Simulation summary

## amorphous gallium-zinc oxide (2:1 Ga:Zn), Ga atom (with a share of the trapped electrons; neighbours O at 1.94, 1.95 and 2.05 Å; nearest metal Zn at 2.42 Å; 4.25 Å from the defect) at interstitial H (charge -1; as a hydroxyl; nearest metals Zn at 2.6 Å, Zn at 2.6 Å, Zn at 2.6 Å, Zn at 2.7 Å and Zn at 2.7 Å)
LAK ΔSCF on r2SCAN geometries results
remark: not checked against measurements; a learned potential made the glass; metals trap two of the electrons, and in HSE06 such forms are almost never as stable as charge +1; includes a lasting rearrangement of the glass; without the cell's charged background, about 0.2 eV higher per unit of positive charge
Ga 2p chemical shift in binding energy, referenced to the average of all Ga sites in the defect-free film: -0.51 eV

## gaseous W(O)H2, name: dihydridooxotungsten
binary-encounter-Bethe (BEB) theory on Hartree-Fock orbitals with an ωB97M-V threshold results
remark: not checked against measurements; Hartree-Fock's electronic state may differ from DFT's
total cross section for ionization by electron impact at 10 eV: 0.0293 Å²
total cross section for ionization by electron impact at 12 eV: 0.212 Å²
total cross section for ionization by electron impact at 15 eV: 0.958 Å²
total cross section for ionization by electron impact at 20 eV: 2.65 Å²
total cross section for ionization by electron impact at 30 eV: 4.82 Å²
total cross section for ionization by electron impact at 50 eV: 6.42 Å²

## interstitial O in amorphous In-Zn oxide (In:Zn = 2:1), at a site where it rests at charge 0 as a peroxide ion, with O bonded to Zn at 1.96 Å, In at 2.20 Å, In at 2.56 Å, and O bonded to Zn at 2.03 Å, In at 2.23 Å
r2SCAN meta-GGA results
remark: a learned potential made the glass; not checked against measurements, and a related check on crystals missed; a single hole may be bound too weakly; one site in one model
(0/1-) defect level below the bottom of the conduction band: 0.23 eV
(1-/2-) defect level below the bottom of the conduction band: 0.31 eV
(0/1-) defect level above the top of the valence band: 0.48 eV
(1-/2-) defect level above the top of the valence band: 0.40 eV

## surface reaction Al(CH3CH(CH2)CH3)3Cl(ads) + RuCl3(ads) → Al(CH3CH(CH2)CH3)2Cl(ads) + Ru(CH3CH(CH2)CH3)Cl3(ads) on RuAl(100) with Al termination
harmonic transition-state theory on rev-vdW-DF2 results
remark: this method missed its lab check on barriers; the barrier may be far too high, as the path may not begin at the reactant's lowest pose; only an estimate, as no saddle converged
log10(k_rev/s⁻¹) at 300 °C, per site at unit coverages: -1.9